Simulation summary

Formula	Symmetry	System	Functional	Surface energy γ [J/m^2]
GeTe	Pnma	(011) surface	r2SCAN+rVV10	0.3